Task: estimate the r2SCAN+rVV10 result for Sn4MoLaBa10P12 (space group P1, no. 1).
Answer: density 4.70 g/cm³, energy above competing phases 120 meV/atom and cohesive energy 4.17 eV/atom

Task: estimate the r2SCAN+rVV10 result for YIn3Se6 (space group R3).
Answer: density 5.71 g/cm³, energy above competing phases 54 meV/atom and cohesive energy 3.84 eV/atom

Task: estimate the r²SCAN result for Nb4Ba2O7 (space group I4/mmm, no. 139).
Answer: density 6.68 g/cm³, cohesive energy 6.52 eV/atom and states at Fermi level 0.227 per eV per atom

Task: estimate the r²SCAN result for Ni2W3CP (space group Fd-3m, no. 227).
Answer: density 14.31 g/cm³, energy above competing phases 59 meV/atom, cohesive energy 6.53 eV/atom and states at Fermi level 0.48 per eV per atom

Task: estimate the r²SCAN result for Al7YN8 (space group Cm, no. 8).
Answer: density 3.59 g/cm³, energy above competing phases 154 meV/atom and cohesive energy 5.75 eV/atom

Task: estimate the r²SCAN result for BiY2O2 (space group Cmce, no. 64).
Answer: density 6.85 g/cm³, energy above competing phases -59 meV/atom, cohesive energy 6.18 eV/atom and states at Fermi level 0.07 per eV per atom

Q: What does r²SCAN give for Al3Eu (space group P63/mmc, no. 194)?
A: The density is 4.71 g/cm³, the energy above competing phases is 9 meV/atom, the cohesive energy is 3.59 eV/atom and the states at Fermi level is 0.48 per eV per atom.

Q: What does r²SCAN give for double perovskite ZrMgLa2O6?
A: The density is 6.13 g/cm³, the energy above competing phases is 4 meV/atom and the cohesive energy is 6.83 eV/atom.

Q: What does r2SCAN+rVV10 give for BiO(AsO4) (space group C2/c)?
A: The density is 5.93 g/cm³, the energy above competing phases is 231 meV/atom and the cohesive energy is 3.86 eV/atom.

Q: What does r²SCAN give for Sr2(SeO4)2·H2O (space group P3121, no. 152)?
A: The density is 3.68 g/cm³, the energy above competing phases is 22 meV/atom and the cohesive energy is 4.26 eV/atom.

Task: estimate the r²SCAN result for Cs2La2Ti3O10 (space group I4/mmm).
Answer: density 5.67 g/cm³, energy above competing phases 3 meV/atom and cohesive energy 6.32 eV/atom

Task: estimate the r2SCAN+rVV10 result for Sc23GdTe12S24 (space group Pmm2, no. 25).
Answer: density 3.86 g/cm³, energy above competing phases 30 meV/atom and cohesive energy 5.35 eV/atom

Task: estimate the r²SCAN result for Ca2Ge7O16 (space group P-4b2, no. 117).
Answer: density 4.66 g/cm³, energy above competing phases 2 meV/atom and cohesive energy 5.19 eV/atom

Task: estimate the r²SCAN result for CuZnScO3 (space group R3m).
Answer: density 4.95 g/cm³, energy above competing phases 11 meV/atom and cohesive energy 5.26 eV/atom

Task: estimate the r²SCAN result for Al7Cu16LaCa5 (space group P4/mmm, no. 123).
Answer: density 5.38 g/cm³, energy above competing phases 38 meV/atom, cohesive energy 3.76 eV/atom and states at Fermi level 0.42 per eV per atom

Task: estimate the r2SCAN+U result for α-Co2P2O7.
Answer: density 3.98 g/cm³ and energy above competing phases -14 meV/atom